orthorhombic In₂PAs in Pmc2₁ | DFT-PBEsol | cell volume per atom: 26.7 A^3/atom
hexagonal TaIrAl in P6̄2m | DFT-r2SCAN | cell volume per atom: 15.5 A^3/atom
CaCuAuSiSe4 in C2 | DFT-PBEsol | cell volume per atom: 22.6 A^3/atom
monoclinic Cd₃Zn₃S₂Te₃Se in Pm | Stillinger-Weber (force field) | cell volume per atom: 26.9 A^3/atom
rhombohedral Sr₈RuIrO₁₂ in R3̄ | SevenNet-l3i5 (machine-learned potential) | cell volume per atom: 15.2 A^3/atom
monoclinic Li₂TiO₃ in C2/c | DFT-PBEsol | cell volume per atom: 8.5 A^3/atom
tetragonal CmCdO₂ in P4/mmm | DFT-HSE06 | cell volume per atom: 15.2 A^3/atom
orthorhombic Ca₂Al₂O₅ in Ima2 | SevenNet-0 (machine-learned potential) | cell volume per atom: 11.6 A^3/atom
monoclinic Ta₂Co₃Cu₃ in Cm | DFT-PBEsol | cell volume per atom: 12.2 A^3/atom
LaH2F in P63mc | DFT-PBEsol | cell volume per atom: 12.1 A^3/atom
orthorhombic ScHfZr₂ in Pnma | DFT-PBEsol | cell volume per atom: 22.3 A^3/atom
tetragonal Ca₄Fe₄P₄C₃N in I4mm | DFT-PBEsol | cell volume per atom: 13.7 A^3/atom